Calculated properties

| Crystal | Case | Method | Remark | Segregation energy from a substitutional site in bulk Cu (negative if bound) (most stable site) [eV] |
|---|---|---|---|---|
| Ti dopant at the fcc-Cu Σ27[1$\bar{1}$0](115) STGB | one solute per 1.00 nm² of boundary area | RPBE | the same calculation in r2SCAN missed its lab check | -0.31 |